* Ga₁₂HgRb₄Sb₆P₄ (#217): DFT-r2SCAN cell volume per atom 25.0 Å^3/atom
* Nb₅GeSb₂ (#140): r²SCAN+rVV10 G 93 GPa, elastic modulus 237 GPa